We ran rev-vdW-DF2 on an ordered monolayer of the carboxylic acid C12H24O2 (R-COOH → RCOO* + ½ H2, R = undecyl) on adsorbate-free Rh(111) surface (molecular coverage 4.6 nm⁻², 2 per periodic cell) (remark: this kind of calculation missed its lab check; such tilts were far too large) and found that its average tail tilt angle from the surface normal is 36 deg. When an ordered monolayer of the phosphonic acid C4H11O3P (R-PO(OH)2 → RPO3H* + ½ H2, R = butyl) on bare ZrN(100) (3.82 molecules per nm², 2 per cell) is calculated with rev-vdW-DF2 (remark: this kind of calculation missed its lab check; such tilts were far too large), the average tail tilt angle from the surface normal is 62 deg. We ran rev-vdW-DF2 on an ordered monolayer of the phosphonic acid C11H23O3P (R-PO(OH)2 → RPO3H* + ½ H2, R = undec-10-enyl) on bare Ta(110) (5.21 molecules per nm², 2 per cell) (remark: this kind of calculation missed its lab check; such tilts were far too large) and found that its average tail tilt angle from the surface normal is 18.5 deg. We ran rev-vdW-DF2 on an ordered monolayer of the phosphonic acid C7H9O3P (R-PO(OH)2 → RPO3H* + ½ H2, R = benzyl) on adsorbate-free Ni(111) surface (molecular coverage 3.85 nm⁻², 2 per periodic cell) (remark: this kind of calculation missed its lab check; such tilts were far too large) and found that its average tail tilt angle from the surface normal is 52.5 deg.